DFT results

* AgTl2CrCl6 [C2/m], In substituting for Tl, 1 in 8: DFT (PBEsol) net spin magnetization integrated over the cell 12 Bohr magnetons, highest spin moment of any atom 2.740 Bohr magnetons
* MnBiNbO5 [P1], Pb substituting for Bi, 1 in 4: r2SCAN meta-GGA net spin magnetization integrated over the cell 1 Bohr magnetons, highest spin moment of any atom 4.292 Bohr magnetons
* W2Mo2STe7 [P1], Bi substituting for Te (site 6 of 7), 1 in 14: MGGAC (remark: doubtful: the moment doesn't fit the electron count, so bands are partly filled on this k-mesh) net spin magnetization integrated over the cell 0.770 Bohr magnetons, highest spin moment of any atom 0.172 Bohr magnetons
* MgZrTa2O8 [P2, monoclinic], substitutional F on the O site (site 2 of 4), 1 out of 16: DFT (PBEsol) net spin magnetization integrated over the cell 1 Bohr magnetons
* Cd5ZnTe6 [R3, rhombohedral], substitutional Sb on the Te site (site 3 of 4), 1 out of 12: r2SCAN meta-GGA (remark: doubtful) net spin magnetization integrated over the cell 0.482 Bohr magnetons, highest spin moment of any atom 0.091 Bohr magnetons
* L12 FePd3 [Pm-3m], Ca substituting for Pd, 1 in 24: r2SCAN+rVV10 (remark: doubtful) net spin magnetization integrated over the cell 34.55 Bohr magnetons
* M-type gadolinium orthotantalate [C2/c, monoclinic], substitutional Rh on the Ta site, 1 out of 4: DFT (PBEsol) net spin magnetization integrated over the cell 30 Bohr magnetons, highest spin moment of any atom 6.878 Bohr magnetons
* Ni2CuAl3 [P4/mmm], Mn substituting for Cu, 1 in 4: PBEsol+SOC (remark: doubtful) net spin magnetization integrated over the cell 2.057 Bohr magnetons
* barium carbonate [Imm2, orthorhombic], substitutional N on the O site (4-fold site), 1 out of 18: r2SCAN meta-GGA net spin magnetization integrated over the cell 1 Bohr magnetons, highest spin moment of any atom 0.583 Bohr magnetons
* Al7PSb6 [I-4m2], Zn substituting for Al (site 1 of 4), 1 in 14: r2SCAN meta-GGA (remark: doubtful) net spin magnetization integrated over the cell 0.333 Bohr magnetons, highest spin moment of any atom 0.045 Bohr magnetons
* VTaO4 [C2/m], neutral O vacancy (site 2 of 4), 36-atom cell: DFT (PBEsol) (remark: doubtful: it relaxed to a cell whose proportions differ from the given one's by over 8%) net spin magnetization integrated over the cell 14 Bohr magnetons, highest spin moment of any atom 1.774 Bohr magnetons
* AlSnO3 [P-31m, trigonal], substitutional Zn on the Al site, 1 out of 6: WC net spin magnetization integrated over the cell 0.999 Bohr magnetons, highest spin moment of any atom 0.138 Bohr magnetons
* inverse perovskite Ti3InN, substitutional Ca on the In site, 1 out of 8: DFT (PBEsol) (remark: doubtful: the moment doesn't fit the electron count, so bands are partly filled on this k-mesh) net spin magnetization integrated over the cell 1.828 Bohr magnetons, highest spin moment of any atom 0.051 Bohr magnetons
* RbNaPtF6 [P312, trigonal], neutral Rb self-interstitial, periodic cell with 27 atoms: r2SCAN meta-GGA net spin magnetization integrated over the cell 1 Bohr magnetons, highest spin moment of any atom 0.222 Bohr magnetons
* tetragonal strontium titanium oxide [I4/mcm, tetragonal], substitutional Mn on the Ti site, 1 out of 8: PBEsol+SOC net spin magnetization integrated over the cell 3 Bohr magnetons, highest spin moment of any atom 2.592 Bohr magnetons, max. abs. orbital moment on a single atom 0.023 Bohr magnetons
* Rb3NaW2O8 [P-3m1, trigonal], substitutional vanadium on the W site, 1 out of 6: LC-ωPBE net spin magnetization integrated over the cell 1 Bohr magnetons
* MgHgZn2S4 [I-42m, tetragonal], substitutional Cu on the Hg site, 1 out of 4: DD-PBE0 (remark: doubtful) net spin magnetization integrated over the cell 1 Bohr magnetons
* tetragonal antiperovskite Li2HOCl, neutral vacant Cl site, periodic cell with 40 atoms: vdW-DF2 net spin magnetization integrated over the cell 1 Bohr magnetons, highest spin moment of any atom 0.127 Bohr magnetons
* Cu2HgSiSe4 [Pmn21], W substituting for Hg, 1 in 4: LMBJ net spin magnetization integrated over the cell 2 Bohr magnetons, highest spin moment of any atom 1.222 Bohr magnetons
* In7N2P3As2 [Cm, monoclinic], substitutional Sn on the As site (site 1 of 2), x_Sn = 25%: B3LYP (remark: doubtful) net spin magnetization integrated over the cell 0.498 Bohr magnetons, highest spin moment of any atom 0.066 Bohr magnetons
* Na4FeO3 [Cc, monoclinic], neutral vacant Na site (site 4 of 4), periodic cell with 32 atoms: optB88-vdW net spin magnetization integrated over the cell 15 Bohr magnetons, highest spin moment of any atom 3.284 Bohr magnetons
* RbAmCO5 [P63/mmc, hexagonal], substitutional W on the Am site, 1 out of 6: DFT (PBEsol) net spin magnetization integrated over the cell 21 Bohr magnetons, highest spin moment of any atom 3.577 Bohr magnetons
* MgTiTa2O8 [C2, monoclinic], neutral Ti on the Ta site (8-fold site), periodic cell with 24 atoms: r2SCAN meta-GGA net spin magnetization integrated over the cell 1 Bohr magnetons, highest spin moment of any atom 0.128 Bohr magnetons
* GaAl6As6Sb [Cm], neutral Al-on-As antisite (site 2 of 6), 42-atom cell: r2SCAN+D3(BJ) net spin magnetization integrated over the cell 2 Bohr magnetons, highest spin moment of any atom 0.335 Bohr magnetons
* two-layer pseudowollastonite (monocalcium silicate), substitutional Pt on the Si site (site 1 of 2), 1 out of 6: WC net spin magnetization integrated over the cell 2 Bohr magnetons, highest spin moment of any atom 0.845 Bohr magnetons
* ScIn2Ga2N5 [R3m, rhombohedral], substitutional Cd on the Ga site (site 1 of 2), 1 out of 6: r2SCAN meta-GGA (remark: doubtful: the moment doesn't fit the electron count, so bands are partly filled on this k-mesh) net spin magnetization integrated over the cell 0.872 Bohr magnetons, highest spin moment of any atom 0.398 Bohr magnetons
* Mg3Nb6O11 [P-3m1], Pb substituting for Nb, 1 in 12: r2SCAN meta-GGA net spin magnetization integrated over the cell 1 Bohr magnetons, highest spin moment of any atom 0.110 Bohr magnetons
* LiNbO3-type zinc metatitanate [R3c, rhombohedral], substitutional W on the Ti site, 1 out of 8: r2SCAN meta-GGA net spin magnetization integrated over the cell 1.998 Bohr magnetons
* Mg3HgSe4 [P-43m], Sb substituting for Se, 1 in 16: r2SCAN meta-GGA net spin magnetization integrated over the cell 1 Bohr magnetons, highest spin moment of any atom 0.288 Bohr magnetons
* CsNaHgTe2 [C2/m, monoclinic], neutral vacant Cs site, periodic cell with 30 atoms: DFT (PBEsol) (remark: doubtful: the moment doesn't fit the electron count, so bands are partly filled on this k-mesh) net spin magnetization integrated over the cell 0.830 Bohr magnetons, highest spin moment of any atom 0.071 Bohr magnetons
* Ga3Al3P4As2 [Cm], neutral Ga vacancy (site 3 of 3), 36-atom cell: DFT (PBEsol) (remark: doubtful: the moment doesn't fit the electron count, so bands are partly filled on this k-mesh) net spin magnetization integrated over the cell 0.811 Bohr magnetons, highest spin moment of any atom 0.153 Bohr magnetons
* Na2InBiI6 [R3, rhombohedral], substitutional Hf on the Bi site, 1 out of 4: SCAN+rVV10 net spin magnetization integrated over the cell 1 Bohr magnetons, highest spin moment of any atom 0.534 Bohr magnetons